Calculated properties

crystal & method & energy from the start [eV] \\
\hline
Si: silicon with 1 C and 1 P added, and 3 Si removed, in charge state +1, structure f4b2be & PBEsol & -0.19 \\
HfO2: monoclinic HfO2 with 2 N and 1 Si added, and 1 Hf and 1 O removed, structure b3cdc1 & PBEsol & -1.14 \\